r2SCAN+rVV10 predicts that KAgTiTe3 [P21/m] has a Te 5s orbital occupancy per atom of 1.8, a tellurium 5s band centre (filled states only, valence band top at zero) of -11.27 eV, a Te 5p orbital occupancy per atom of 4.7 and a tellurium 5p band centre (filled states only, valence band top at zero) of -2.73 eV.

r2SCAN meta-GGA gives SnZn4Au3Ca2 [P-4m2, No. 115] an Au 5d orbital occupancy per atom of 9.8, a band center ε_5d − E_F of occupied Au states of -5.00 eV, a Zn 3d orbital occupancy per atom of 10, a band center ε_3d − E_F of occupied Zn states of -7.62 eV, a Sn 5s orbital occupancy per atom of 1.7 and a band center ε_5s − E_F of occupied Sn states of -7.60 eV.

r2SCAN+rVV10 gives VSrBaS4 [P2_1/m, No. 11] a Ba 5p orbital occupancy per atom of 6.0, a barium 5p band centre (filled states only, valence band top at zero) of -13.43 eV, a V 3d orbital occupancy per atom of 3.7, a vanadium 3d band centre (filled states only, valence band top at zero) of -3.13 eV, a S 3p orbital occupancy per atom of 5.0 and a sulfur 3p band centre (filled states only, valence band top at zero) of -3.23 eV.

r2SCAN meta-GGA predicts that CoFe3B4 [Pm, No. 6] has a Fe 3d orbital occupancy per atom of 6.7, a band center ε_3d − E_F of occupied Fe states of -3.07 eV, a Co 3d orbital occupancy per atom of 7.8, a band center ε_3d − E_F of occupied Co states of -2.40 eV, a B 2p orbital occupancy per atom of 2.7 and a band center ε_2p − E_F of occupied B states of -5.74 eV.

r2SCAN+U gives FeRb2F5 [Pnma, No. 62] a Rb 4p orbital occupancy per atom of 6.0, a rubidium 4p band centre (filled states only, valence band top at zero) of -7.44 eV, a Fe 3d orbital occupancy per atom of 5.5, an iron 3d band centre (filled states only, valence band top at zero) of -4.91 eV, a F 2p orbital occupancy per atom of 5.7 and a fluorine 2p band centre (filled states only, valence band top at zero) of -1.88 eV.

r2SCAN+rVV10 gives Rb7TeCl5 [Cmcm, No. 63] a Rb 4p orbital occupancy per atom of 6.0, a rubidium 4p band centre (filled states only, valence band top at zero) of -11.47 eV, a Te 5s orbital occupancy per atom of 1.8, a tellurium 5s band centre (filled states only, valence band top at zero) of -8.99 eV, a Te 5p orbital occupancy per atom of 5.4 and a tellurium 5p band centre (filled states only, valence band top at zero) of -0.67 eV.

r2SCAN+U predicts that MoTa2Sr3O9 [P-3m1, No. 164] has a Ta 5d orbital occupancy per atom of 2.6, a band center ε_5d − E_F of occupied Ta states of -7.17 eV, a Mo 4d orbital occupancy per atom of 4.2, a band center ε_4d − E_F of occupied Mo states of -5.04 eV, an O 2p orbital occupancy per atom of 5.1 and a band center ε_2p − E_F of occupied O states of -6.46 eV.

r2SCAN+rVV10 predicts that YbCePo3 [Cmcm, No. 63] has a Ce 5d orbital occupancy per atom of 1.9, a band center ε_5d − E_F of occupied Ce states of -2.07 eV, a Ce 4f orbital occupancy per atom of 1.2, a band center ε_4f − E_F of occupied Ce states of -0.28 eV, an Yb 5d orbital occupancy per atom of 1.8 and a band center ε_5d − E_F of occupied Yb states of -3.74 eV.

r2SCAN meta-GGA gives YAlO3 [R-3c] an Y 4d orbital occupancy per atom of 1.2, an yttrium 4d band centre (filled states only, valence band top at zero) of -2.71 eV, an Al 3p orbital occupancy per atom of 0.7, an aluminum 3p band centre (filled states only, valence band top at zero) of -3.98 eV, an O 2p orbital occupancy per atom of 5.1 and an oxygen 2p band centre (filled states only, valence band top at zero) of -2.30 eV.

r2SCAN meta-GGA predicts that PdNa4GeO6 [C2, No. 5] has an O 2p orbital occupancy per atom of 5.1 and an oxygen 2p band centre (filled states only, valence band top at zero) of -2.35 eV.

r2SCAN meta-GGA gives La2RhSn8 [P4/mmm] a La 5d orbital occupancy per atom of 2.4, a band center ε_5d − E_F of occupied La states of -3.18 eV, a La 4f orbital occupancy per atom of 0.3, a band center ε_4f − E_F of occupied La states of -1.31 eV, a Rh 4d orbital occupancy per atom of 8.5 and a band center ε_4d − E_F of occupied Rh states of -2.98 eV.

r2SCAN meta-GGA predicts that Ba2In4GaAl3 [P-4m2] has a Ba 5p orbital occupancy per atom of 5.9, a band center ε_5p − E_F of occupied Ba states of -14.00 eV, an In 5s orbital occupancy per atom of 1.1, a band center ε_5s − E_F of occupied In states of -5.92 eV, an In 5p orbital occupancy per atom of 2.3 and a band center ε_5p − E_F of occupied In states of -2.95 eV.

r2SCAN meta-GGA gives Al9Ni3La [R32, No. 155] a La 5d orbital occupancy per atom of 2.7, a band center ε_5d − E_F of occupied La states of -2.33 eV, a La 4f orbital occupancy per atom of 0.2, a band center ε_4f − E_F of occupied La states of -1.87 eV, a Ni 3d orbital occupancy per atom of 8.9 and a band center ε_3d − E_F of occupied Ni states of -2.41 eV.

r2SCAN+rVV10 predicts that CdRbGeAs2 [P-1, No. 2] has a Ge 4p orbital occupancy per atom of 2.5, an As 4s orbital occupancy per atom of 1.7, an arsenic 4s band centre (filled states only, valence band top at zero) of -10.18 eV, an As 4p orbital occupancy per atom of 4.1 and an arsenic 4p band centre (filled states only, valence band top at zero) of -2.11 eV.

r2SCAN meta-GGA gives Y5Pt2Sb [I4/mcm] a Sb 5p orbital occupancy per atom of 3.9 and a band center ε_5p − E_F of occupied Sb states of -3.11 eV.

r2SCAN meta-GGA predicts that AuRu4Hf5 [P4/mmm, No. 123] has a Hf 5d orbital occupancy per atom of 2.9, a band center ε_5d − E_F of occupied Hf states of -3.00 eV, a Ru 4d orbital occupancy per atom of 7.4, a band center ε_4d − E_F of occupied Ru states of -2.90 eV, an Au 5d orbital occupancy per atom of 9.5 and a band center ε_5d − E_F of occupied Au states of -5.43 eV.

r2SCAN meta-GGA predicts that Zn4HfBa [P6/mmm, No. 191] has a Ba 5p orbital occupancy per atom of 6.0, a band center ε_5p − E_F of occupied Ba states of -14.07 eV, a Hf 5d orbital occupancy per atom of 4.0, a band center ε_5d − E_F of occupied Hf states of -2.02 eV, a Zn 3d orbital occupancy per atom of 9.9 and a band center ε_3d − E_F of occupied Zn states of -7.33 eV.

r2SCAN+rVV10 gives NaKRbCl3 [P2_1/m, No. 11] a Rb 4p orbital occupancy per atom of 6.0, a rubidium 4p band centre (filled states only, valence band top at zero) of -8.51 eV, a K 3p orbital occupancy per atom of 6.0, a potassium 3p band centre (filled states only, valence band top at zero) of -11.13 eV, a Cl 3p orbital occupancy per atom of 5.8 and a chlorine 3p band centre (filled states only, valence band top at zero) of -0.81 eV.

r2SCAN meta-GGA predicts that Ga4Pd5Y2 [Fmmm, No. 69] has a Ga 4p orbital occupancy per atom of 2.2 and a band center ε_4p − E_F of occupied Ga states of -3.29 eV.

r2SCAN+rVV10 gives ZnCaBr4 [Cmcm, No. 63] a Zn 3d orbital occupancy per atom of 10, a zinc 3d band centre (filled states only, valence band top at zero) of -5.70 eV, a Br 4p orbital occupancy per atom of 5.7 and a bromine 4p band centre (filled states only, valence band top at zero) of -1.64 eV.

r2SCAN+rVV10 gives C13H10FNO4S [Pc, No. 7] a N 2p orbital occupancy per atom of 2.0, a nitrogen 2p band centre (filled states only, valence band top at zero) of -7.33 eV, a S 3p orbital occupancy per atom of 1.8, a sulfur 3p band centre (filled states only, valence band top at zero) of -6.36 eV, a F 2p orbital occupancy per atom of 5.3 and a fluorine 2p band centre (filled states only, valence band top at zero) of -5.05 eV.

r2SCAN meta-GGA gives bismuth phosphate [I4_1/amd, No. 141] a Bi 6s orbital occupancy per atom of 1.9, a bismuth 6s band centre (filled states only, valence band top at zero) of -7.37 eV, a Bi 6p orbital occupancy per atom of 1.1, a bismuth 6p band centre (filled states only, valence band top at zero) of -4.49 eV, a P 3p orbital occupancy per atom of 1.0 and a phosphorus 3p band centre (filled states only, valence band top at zero) of -4.89 eV.

r2SCAN+rVV10 predicts that BaP [C2/m, No. 12] has a Ba 5p orbital occupancy per atom of 6.0, a barium 5p band centre (filled states only, valence band top at zero) of -13.96 eV, a P 3p orbital occupancy per atom of 4.5 and a phosphorus 3p band centre (filled states only, valence band top at zero) of -2.61 eV.

r2SCAN meta-GGA predicts that In3AgY2 [P3m1, No. 156] has an In 5p orbital occupancy per atom of 2.4 and a band center ε_5p − E_F of occupied In states of -2.60 eV.